formula; case; theory; remark; E_onset (O K-edge, σ = 0.25 Mb) [eV]; O K-edge absorption centroid position in the 528–548 eV window [eV]; O K-edge NEXAFS peak position (1st of 4) [eV]; hν at the 2nd of 4 O K-edge absorption maxima [eV]; position of the 3rd of 4 oxygen K-edge X-ray absorption peaks [eV]; 4th peak energy in O K-XANES (of 4 peaks) [eV]
InGaZnO4 in the amorphous state; "O atom (neighbours Zn at 2.02 Å (which has 3 O), Zn at 2.03 Å (4 O), In at 2.16 Å (6 O), In at 2.17 Å (6 O); 2.52 Å from the defect) at an O vacancy (charge 0; the missing O was bonded to 1 Ga and 2 Zn; nearest metals Ga at 1.5 Å, Zn at 1.5 Å, Zn at 2.2 Å, Ga at 3.2 Å and Ga at 3.6 Å), 1 eV line broadening, absolute energy scale set by the measured peak of ZnO"; r2SCAN with half a core hole; "such values missed their lab check; a learned potential made the glass"; 531.44; 538.66; 533.1; 534.8; 538.6; 547.3